crystal, space group, functional, volume [A^3/atom]
TaV2Mo5, I4/mmm, PET-OMat-S (machine-learned potential), 15.5
CaHgAsCl, R3̄m, r2SCAN+D3(BJ), 24.6